DFT results

formula & space group & system & functional & remark & result \\
\hline
Ti(C6H6)2/C54-TiSi2(131) (Si/Ti-terminated, axis convention a < b < c) & - & - & rev-vdW-DF2 & this method missed its lab check & binding energy to the surface (negative if bound) -1.41 eV; E_f [reference phases: Ti(s), CH4(g), H2(g)] 11.19 eV \\
InAlP2 (P-4m2) with C on 12.5% of the In sites (1.4×10²¹ cm⁻³) & - & ordered alloy, periodic array of neutral dopants, at the undoped r2SCAN lattice, site symmetry m, no spin-orbit coupling & HSE06 on r²SCAN geometries & not checked against measurements; another form is close in energy, and other methods may prefer it & fraction of the conduction band edge state on carbon 2.1 %; minority-minus-majority spin splitting of the conduction band minimum (CBM) -0.065 eV \\
β-Si3N4(0001) (NH2: 6.0 nm⁻², NH: 6.0 nm⁻²) & - & band of the antisymmetric N-C stretch of CH3 bonded to N (2 modes per cell) at the reacting site after the step N-H* + Hf(NMe2)4 → N-Hf(NMe2)3* + HNMe2, computational cell 1.5 nm² in area & r²SCAN+rVV10 & such values missed their lab check in r2SCAN+rVV10; the product may have lower forms & lowest harmonic normal-mode frequency within the band 1166 cm^-1; position of the band's highest-lying mode in the harmonic approximation 1173 cm^-1 \\
polar orthorhombic (Pca21) HfO2 with Sr on 3.12% of the cation sites and Ta on 6.25% of the cation sites & - & stress-free, one quasi-random Hf29Ta2SrO64 cell & r²SCAN+rVV10 & not checked against measurements & Hill-averaged bulk modulus 220 GPa; shear modulus (Voigt–Reuss–Hill average) 116 GPa \\
amorphous indium gallium oxide with an atomic In:Ga ratio of 2:1 & - & 108 O atoms, quenched, defect-free, sample ID 8 & DFT (r2SCAN) & such values missed their lab check; a learned potential made the glass & average magnitude of the ¹⁷O quadrupole coupling constant C_Q over all O atoms 3.40 MHz; average magnitude of C_Q(¹⁷O) for the 43 O atoms bonded to 3 metals 4.67 MHz; average magnitude of C_Q(¹⁷O) for the 64 O atoms bonded to 4 metals 2.58 MHz \\
α-Al2O3(0001) (hydroxylated, bridging OH: 15.3 nm⁻²) & - & band of the bend of OH bonded to two Al and Zn (the 2nd highest in wavenumber of 3 such; one mode per cell) at the reacting site after the step O-SiMe3* + ZnEt2 → O-ZnEt* + SiMe3Et (earlier: SiMe3(NMe2) binds at O-H and loses NMe2 as HNMe2), computational cell 1.4 nm² in area & DFT-PBEsol & such values missed their lab check in r2SCAN+rVV10; another conformer than in r2SCAN+rVV10; the product may have lower forms & wave number (harmonic) 1015 cm^-1 \\
amorphous indium gallium oxide with an atomic In:Ga ratio of 1:5 & - & Ga atom (bonded to 4 O; to 5 O without the defect; 2.14 Å from the defect) at an O vacancy with two H 3.9 and 4.1 Å away (charge 0; as two H on metals; the missing O was bonded to 3 Ga; the metals nearest to the vacant site are Ga at 2.1 Å, Ga at 2.1 Å, Ga at 2.8 Å, Ga at 2.9 Å and Ga at 2.9 Å) & LAK on r²SCAN geometries & such values missed their lab check; a learned potential made the glass; includes a lasting rearrangement of the glass & ⁷¹Ga QCC (C_Q) -20.3 MHz \\
GaP & - & diffusion of interstitial vanadium, path: the lowest for long-range travel, charge 0 & DFT (r2SCAN) & not checked against measurements & activation barrier for hopping 0.89 eV; migration volume (positive if pressure raises the barrier) 8.9 Å^3; strain derivative of the migration barrier for biaxial strain in the (001) plane (tensile positive) -56 meV/%; smallest signed change in migration barrier per unit tensile strain over all orientations, uniaxial stress along [110] -44 meV/%; (∂Em/∂ε)_max over orientations, uniaxial stress along [110], tension positive -11 meV/% \\
V2AlC & P63/mmc & Sc on Al's site & DFT (r2SCAN) & - & atomic magnetic moment of scandium 0 μB; relaxation volume 6.8 Å^3; nearest Sc–V separation 2.78 Å; nearest Sc–Al separation 2.90 Å \\
initially bare Cu2O(111), after adsorbing 4.8 HCl per nm² & - & removal of one surface atom as CuCl(g), 1.24 nm² cell & HSE06//r²SCAN+rVV10 & not checked against measurements; a rebuilt layer, which a real surface needn't reach; an upper bound & removal energy at the easiest site found, with any ligands taken from the surface 2.32 eV \\
single quintuple layer of Al2SSe2 in the α-In2Se3 type with Se-Al-S-Al-Se atomic sheets from the bottom & - & relaxed from a polar starting structure with the fourfold-coordinated metal at the bottom and the sixfold-coordinated one on top & DFT-PBEsol & not checked against measurements & unit cell length a 3.689 Å; distance between the top and bottom atomic planes 6.04 Å; height of the middle anion above the metals' mean 0.361 Å; out-of-plane polarization P_2D (positive upward) -17.17 pC/m; step in the planar-averaged electrostatic potential, upper vacuum minus lower -1.939 V \\
H interstitial near the interface between Al2O3 and In-terminated InP(001) & - & 9.1 Å into the InP from interface 1, the upper cation-terminated (001) face of InP against Al2O3, bonded to 1 P at charge +1, bonded to 1 In at charge -1 & TASK & one site in one model; a metastable level in HSE06; its depth differs with its charge; the same calculation in HSE06 missed its lab check & 0/-1 trap level above the InP valence band edge 0.76 eV \\
B3-type ZnO with cation-site occupancies of 16.7% Li and 16.7% Ga & - & relaxed lattice parameters and positions (zero stress), one Zn32Li8Ga8O48 SQS, no configurational averaging & r²SCAN+rVV10 & not checked against measurements & ΔE relative to wurtzite -1.8 meV per formula unit \\
IrSi & Pnma, no. 62 & Al dopant on an Ir site (AlIr), rich limits from the elemental reference phases or the onset of spontaneous vacancy formation, neglecting secondary compound phases & DFT (r2SCAN) & not checked against measurements & dissolution energy of Al from bulk Al (Ir-rich) 0.43 eV; dissolution energy of Al from bulk Al (Si-rich) -1.04 eV \\
H-terminated 3C-SiC(001)-(2×1) & - & reaction SiH4(g) + H* → SiH3* + H2(g) (exchange with a surface group; the molecule's Si atom gives one of its own H atoms to the leaving group, and takes the surface's) at a surface Si atom, slab model with a 1.52 nm² lateral cell & RPBE//r²SCAN+rVV10 & not checked against measurements & adsorption energy before reaction, E(adsorbed) − E(separated) 0.11 eV; reaction energy from separated reactants to separated products 0.38 eV; reaction energy from separated reactants to adsorbed products, before desorption 0.37 eV; ΔE_des of the gaseous product 0.01 eV \\
(2×2)-O_fcc/Ir(111) at θ_O = 0.25 & - & surface Ir atom (bonded to 9 Ir, and to O of the adsorbate; 1.2 Å below the adsorbate-free surface's top heavy atom) beside intact adsorbed tBuOH, adsorbed at an areal density of 0.98/nm² & r²SCAN ΔSCF on r²SCAN+rVV10 geometries & its lab check passed, but had no case like this & Ir 4f7/2 BE (vs. EF, one-point calibration to experiment) 60.42 eV; binding energy offset of the iridium 4f7/2 photoemission peak from the substrate's own peak -0.38 eV; initial-state contribution to the Ir 4f7/2 core-level shift relative to the substrate peak -0.40 eV; final-state (screening) contribution to the Ir 4f7/2 binding energy shift from the substrate line 0.02 eV \\
H-saturated Si(110) (one H per surface Si) after addition of 9.6 H/nm² & - & recoil ejection of H from the surface, outermost H coordinated to 1 Si of the surface, one run after a 3.933 eV kick straight out along the normal, lateral cell area 1.25 nm², 0 K & r²SCAN molecular dynamics & - & net upward shift of the hydrogen atom 2.07 fs into the trajectory 0.53 Å; net upward shift of the hydrogen atom 4.78 fs into the trajectory 1.05 Å; net upward shift of the hydrogen atom 8.86 fs into the trajectory 1.57 Å; net upward shift of the hydrogen atom 14.74 fs into the trajectory 2.07 Å \\
amorphous Ga2O3 & - & Ga atom (with a share of the trapped electrons; neighbours O at 1.87, 1.96 and 1.98 Å; nearest metal Ga at 2.68 Å; 1.61 Å from the defect) at an O vacancy (charge 0; the missing O was bonded to 3 Ga; nearest metals Ga at 1.6 Å, Ga at 1.8 Å, Ga at 2.1 Å, Ga at 3.1 Å and Ga at 3.3 Å) & DFT (r2SCAN) & such values missed their lab check; a learned potential made the glass & ⁷¹Ga QCC (C_Q) -20.5 MHz; electric-field-gradient (EFG) asymmetry η 0.57 \\
adsorbed Al monomer on compressively strained Ti(0001) (3%, biaxial) & - & - & r²SCAN+rVV10 & not checked against measurements; probably depends on the cell's size; the clean slab's structure differs between functionals & adatom migration barrier for hopping in the most favorable direction 0.152 eV \\
Zn2SnO4 (P4122) with 12.5% of the Sn sites occupied by Ce (1.5×10²¹ cm⁻³) & - & neutral dopants in a periodic supercell, undoped r2SCAN lattice parameters, without SOC & LAK on r²SCAN geometries & not checked against measurements & impurity scattering potential for electrons (rms matrix element times cell volume) at q = 0.81 Å⁻¹ and 1.69 eV from the conduction band edge 35 eV Å³ \\
amorphous indium zinc oxide with an atomic In:Zn ratio of 1:3 & - & O atom (bonded to 1 In and 2 Zn at 1.93 to 2.09 Å), quenched, defect-free, sample ID 7 & DFT (r2SCAN) & such values missed their lab check; a learned potential made the glass & ¹⁷O quadrupolar coupling constant C_Q -3.40 MHz; electric-field-gradient (EFG) asymmetry η 0.56 \\
hexagonal La2O3 & - & Y dopant on a La site (YLa), charge +1, spin 1/2, about C1 symmetry, nucleus: La with 7 O at 2.33 to 2.80 Å, 2.8 Å from the atom with the most spin & hybrid DFT (HSE06) & the isotropic part lacks core polarization & ¹³⁹La isotropic hyperfine coupling constant -14.2 MHz; lanthanum-139 axial hyperfine parameter b (with A∥ = a + 2b) -0.78 MHz \\
Ge_2O≡Ge dangling bond near the Ge(001)/SiO2 interface & - & 0.6 Å into the Ge from interface 1, total charge 0, reaction: Ge• + HF → Ge-F + H & HISS & one path at one site in one model; not checked against measurements & E(separated products) − E(separated reactants) 0.93 eV \\
Rh & Fm-3m, no. 225 & cleavage along a (111) plane doped with Nb at Rh sites, Nb areal density 4.0 nm⁻², i.e. 1 per 4 in-plane primitive cells, uncharged cell, interlayer spacing 2.19 Å at the cut & DFT (r2SCAN) & not checked against measurements; r2SCAN probably overstates the clean faces' magnetism & rigid ΔW_sep per Nb atom (doped minus pure crystal) 0.44 eV; theoretical cohesive strength for rigid-block separation 35.2 GPa; relative change in maximum cleavage stress compared with the pristine crystal 2.0 % \\
zircon-type ZrSiO4 & - & H interstitial paired with a missing O atom (H_i–v_O), -2 charge state, S = 1/2, symmetry close to C1 & r²SCAN on HSE06 geometries & - & summed spin population Σρ(H) 0.11 electrons; summed spin population Σρ(O) 0.21 electrons; summed spin population Σρ(Si) 0.07 electrons; summed spin population Σρ(Zr) 0.62 electrons \\
amorphous oxide with a metal composition of In:Ga:Zn = 2:1:1 & - & O atom (bonded to 1 Ga and 2 Zn; 3.57 Å from the defect) at interstitial H (charge -1; as a hydroxyl; nearest metals Zn at 2.4 Å, Zn at 2.4 Å, Ga at 2.8 Å, In at 2.9 Å and Ga at 3.0 Å) & LAK on r²SCAN geometries & such values missed their lab check; a learned potential made the glass; it may ionize in a larger cell; metals trap two of the electrons, and in HSE06 such forms are almost never as stable as charge +1 & ¹⁷O quadrupolar coupling constant C_Q 3.72 MHz \\
amorphous indium gallium oxide with an atomic In:Ga ratio of 1:2 & - & In atom (with a share of the trapped electrons; neighbours O at 2.09, 2.15, 2.16 and 2.45 Å; nearest metal Ga at 2.54 Å; 2.69 Å from the defect) at an O vacancy holding one H (charge -1; as H on metal; the missing O was bonded to 3 In and 1 Ga; nearest metals Ga at 1.8 Å, In at 2.2 Å, In at 2.4 Å, In at 2.7 Å and Ga at 2.8 Å) & DFT (r2SCAN) & not checked against measurements; a learned potential made the glass; metals trap two of the electrons, and in HSE06 such forms are almost never as stable as charge +1; includes a lasting rearrangement of the glass; without the cell's charged background, about 0.2 eV higher per unit of positive charge; with the core hole its sign may differ & initial-state contribution to the In 1s binding energy shift from the average over In atoms in the defect-free film -0.24 eV; initial-state In 1s core-level shift (CLS) from the same atom's binding energy in the pristine structure -0.51 eV \\
clean Co(0001) & - & N atom (bonded to 3 Si, and to Co of the surface) of intact adsorbed trisilylamine, adsorbed at an areal density of 1.19/nm² & r²SCAN ΔSCF on r²SCAN+rVV10 geometries & not checked against measurements; at best metastable, as a reacted form is lower & XPS chemical shift of N 1s vs. N bonded to 3 Si in SiH3(NSi2H6)(g) (adsorbate-free surface work function added) -1.55 eV; initial-state N 1s binding energy shift (vs. N bound to 3 Si in gaseous SiH3(NSi2H6), work function of the adsorbate-free surface added) 1.34 eV; final-state (FS) term of the N 1s CLS (ref. N bound to 3 Si in SiH3(NSi2H6) gas, adsorbate-free surface WF added) -2.89 eV \\
amorphous SiO2 terminated by -OSi(CH₃)₃ at 2.1 nm⁻² and -OH at 2.1 nm⁻² & - & etch step (*O)3Si(OH) + HF(g) + HF(g) → (*O)2SiF(OH) + *OH + HF(g) (HF breaking the Si-O back bond, with a second HF as the proton's relay), initial d(Si-O) = 1.60, 1.61, 1.62, 1.65 Å at the reacting Si, 1.60 Å bond broken, cell area 1.45 nm² & transition-state theory on rev-vdW-DF2//r²SCAN+rVV10 & r2SCAN+rVV10 missed its lab check on barriers; a higher saddle may lie on the way; one patch of a glass that a learned potential made; one site of one small amorphous model; the products lie above the transition state & log10(k/s⁻¹) for barrier crossing from the adsorbed state at 25 °C -11.3; log10(k/s⁻¹) for barrier crossing from the adsorbed state at 250 °C -1.8; log10(k/s⁻¹) for barrier crossing from the adsorbed state at 600 °C 3.2 \\
gaseous Fe(C2Me2)(CO)4⁻ & - & doublet, in loosely held pieces, anion of: (2-butyne)tetracarbonyliron & ωB97X-D3(BJ) & - & minimum internuclear distance r_min(Fe–C) 1.771 Å \\
Ge & - & As–vacancy pair (VGe–AsGe), at the measured lattice, charge -2, spin 1/2, about Cs symmetry, nucleus: As with 3 Ge at 2.47 to 2.48 Å, part of the defect, 3.52 Å from the atom with the most spin & DD-PBE0 on HSE06 geometries & probably depends on the cell's size; sensitive to the k-mesh & ⁷⁵As NQCC -79.9 MHz; atomic spin population (Voronoi partitioning) 0.006 electrons \\
amorphous indium zinc oxide with an atomic In:Zn ratio of 1:5 & - & Zn atom (with a share of the trapped electrons; neighbours O at 1.93 and 1.96 Å; nearest metal Zn at 2.51 Å; 1.59 Å from the defect) at an O vacancy with one H 2.7 Å away (charge -1; as H on metal; the missing O was bonded to 4 Zn; the metals nearest to the vacant site are Zn at 1.6 Å, Zn at 1.7 Å, Zn at 1.7 Å, Zn at 2.8 Å and Zn at 3.1 Å) & DFT (r2SCAN) & a learned potential made the glass; metals trap two of the electrons, and in HSE06 such forms are almost never as stable as charge +1 & change in atomic-sphere s occupancy Δns (same atom, with the defect minus without) 0.12 \\